Pm-3n Nb3Au(100) on P-3m1 Ge2Sb2Te5(0001), fit 2 | r²SCAN+rVV10 (remark: this method failed a lab check: work of separation) | ideal work of separation 2.19 J/m2
RbLuO<sub>2</sub>(0001) with a CdP<sub>2</sub>(110) overlayer | r²SCAN+rVV10 | ideal work of separation 0.330 J/m2 | minimum distance across the interface d<sub>min</sub> 3.38 angstrom | interfacial dipole 3.26 eV
Fm-3m Au(111) on P42/mmc PtS(101) | r²SCAN+rVV10 (remark: this method failed a lab check: work of separation) | ideal work of separation 1.49 J/m2
CuZn(110)–K2NiF4-structured Sr<sub>2</sub>TiO<sub>4</sub>(001) interface | r²SCAN+rVV10 (remark: this method failed a lab check: a work of adhesion's change between two substrates) | ideal work of separation 0.890 J/m2
Pm-3m MgAg(111) on P4/nmm LaOF(101) | r²SCAN+rVV10 (remark: this method failed a lab check: work of separation) | ideal work of separation 0.903 J/m2
Pm-3m NbIr3(100) on P63/mmc Ru(10-10), fit 3 | r²SCAN+rVV10 | ideal work of separation 6.08 J/m2 | minimum distance across the interface d<sub>min</sub> 2.59 angstrom | work function difference (NbIr<sub>3</sub> minus Ru) 0.171 eV
Im-3m Na(100) on I-4 Ni3P(110) | r²SCAN+rVV10 | ideal work of separation 1.36 J/m2 | minimum distance across the interface d<sub>min</sub> 2.77 angstrom | work function difference (Na minus Ni<sub>3</sub>P) -2.22 eV
Im-3m V(110) on Pna21 ZnSiN2(100) | r²SCAN+rVV10 (remark: this method failed a lab check: work of separation) | ideal work of separation 3.52 J/m2
Cu(100) with a Sr<sub>3</sub>SnO(100) overlayer | r²SCAN+rVV10 | ideal work of separation 1.83 J/m2 | minimum distance across the interface d<sub>min</sub> 2.85 angstrom | work function difference (Sr<sub>3</sub>SnO minus Cu) -1.25 eV
Ag<sub>2</sub>O(110) with a cubic LaAlO<sub>3</sub>(110) overlayer | r²SCAN+rVV10 | ideal work of separation 1.26 J/m2 | minimum distance across the interface d<sub>min</sub> 2.20 angstrom | interfacial dipole 0.317 eV
P63/mmc Zr(10-11) on I-42d AgInTe2(110) | r²SCAN+rVV10 (remark: this method failed a lab check: work of separation) | ideal work of separation 2.16 J/m2
monoclinic MoO<sub>2</sub>(010) with a TaTe<sub>4</sub>(100) overlayer | r²SCAN+rVV10 | ideal work of separation 0.354 J/m2 | minimum distance across the interface d<sub>min</sub> 2.68 angstrom | work function difference (TaTe<sub>4</sub> minus MoO<sub>2</sub>) -1.27 eV
P63/mmc Re(10-11) on Pnma Sr2Sn(100) | r²SCAN+rVV10 (remark: this method failed a lab check: work of separation) | ideal work of separation 1.85 J/m2
GaP(111)B with a Sb<sub>2</sub>Te<sub>3</sub>(0001) overlayer, lattice match 2 | r²SCAN+rVV10 | ideal work of separation 0.758 J/m2 | minimum distance across the interface d<sub>min</sub> 2.48 angstrom | interfacial dipole -0.691 eV
ThIr<sub>5</sub>(11-21) with a Li(110) overlayer | r²SCAN+rVV10 | ideal work of separation 2.93 J/m2 | minimum distance across the interface d<sub>min</sub> 2.47 angstrom | work function difference (Li minus ThIr<sub>5</sub>) -1.63 eV
Fdd2 Ba3P4(010) on Pmn21 Cu2MgSiS4(010) | r²SCAN+rVV10 | ideal work of separation 0.642 J/m2 | minimum distance across the interface d<sub>min</sub> 2.22 angstrom | interfacial dipole -1.15 eV
GaGeTe(0001) with a Zr<sub>5</sub>Te<sub>6</sub>(10-10) overlayer | r²SCAN+rVV10 (remark: this method failed a lab check: work of separation) | ideal work of separation 0.228 J/m2
PtAs<sub>2</sub>(100) with a BiOF(001) overlayer | r²SCAN+rVV10 | ideal work of separation 0.480 J/m2 | minimum distance across the interface d<sub>min</sub> 2.32 angstrom | interfacial dipole -0.558 eV
hexagonal MoTe<sub>2</sub>(0001) with a BaTiF<sub>6</sub>(11-20) overlayer | r²SCAN+rVV10 | ideal work of separation 0.230 J/m2 | minimum distance across the interface d<sub>min</sub> 3.16 angstrom | interfacial dipole 0.0281 eV
Fm-3m CoSi2(110) on Pa-3 RuTe2(110) | r²SCAN+rVV10 (remark: this method failed a lab check: work of separation) | ideal work of separation 1.96 J/m2
SrN<sub>2</sub>O<sub>6</sub>(100) with a Ni<sub>3</sub>S<sub>2</sub>(10-11) overlayer | r²SCAN+rVV10 (remark: this method failed a lab check: work of separation) | ideal work of separation 0.334 J/m2
Ta<sub>2</sub>Si(211) with a Li(110) overlayer, lattice match 2 | r²SCAN+rVV10 | ideal work of separation 2.17 J/m2 | minimum distance across the interface d<sub>min</sub> 2.46 angstrom | work function difference (Li minus Ta<sub>2</sub>Si) -1.25 eV
6H SiC(10-10) on P63mc AlN(10-10) | r²SCAN+rVV10 | ideal work of separation 4.45 J/m2 | minimum distance across the interface d<sub>min</sub> 1.76 angstrom | interfacial dipole 1.85 eV
Cu<sub>2</sub>CdSnS<sub>4</sub>(001) with a tetragonal YSi<sub>2</sub>(001) overlayer | r²SCAN+rVV10 (remark: this method failed a lab check: work of separation) | ideal work of separation 1.17 J/m2
ThOTe(001) with an AlTi<sub>4</sub>N<sub>3</sub>(0001) overlayer, lattice match 2 | r²SCAN+rVV10 (remark: this method failed a lab check: work of separation) | ideal work of separation 1.86 J/m2
LiAlGe(110) with a ScNbO<sub>4</sub>(110) overlayer, lattice match 2 | r²SCAN+rVV10 | ideal work of separation 1.03 J/m2 | minimum distance across the interface d<sub>min</sub> 1.84 angstrom | interfacial dipole -0.622 eV
cubic La<sub>2</sub>O<sub>3</sub>(110) with a LaPt<sub>2</sub>(110) overlayer | r²SCAN+rVV10 (remark: this method failed a lab check: work of separation) | ideal work of separation 1.53 J/m2
Fm-3m LaSe(100) on I41/amd Sn(100), fit 2 | r²SCAN+rVV10 | ideal work of separation 1.42 J/m2 | minimum distance across the interface d<sub>min</sub> 3.32 angstrom | work function difference (LaSe minus Sn) -1.81 eV
Ba<sub>2</sub>ZnAs<sub>2</sub>(110) with an Ar(111) overlayer | r²SCAN+rVV10 | ideal work of separation 0.124 J/m2 | minimum distance across the interface d<sub>min</sub> 3.56 angstrom | interfacial dipole -0.306 eV
Ca<sub>4</sub>Bi<sub>2</sub>O(001) with a Co<sub>2</sub>Si(001) overlayer | r²SCAN+rVV10 (remark: this method failed a lab check: work of separation) | ideal work of separation 1.51 J/m2
BaMoO<sub>3</sub>(100) with a TmMg(100) overlayer | r²SCAN+rVV10 | ideal work of separation 3.37 J/m2 | minimum distance across the interface d<sub>min</sub> 2.18 angstrom | work function difference (TmMg minus BaMoO<sub>3</sub>) -0.114 eV
HfB<sub>12</sub>(111) with a TiSe<sub>2</sub>(0001) overlayer | r²SCAN+rVV10 | ideal work of separation 0.885 J/m2 | minimum distance across the interface d<sub>min</sub> 2.04 angstrom | work function difference (TiSe<sub>2</sub> minus HfB<sub>12</sub>) 0.0786 eV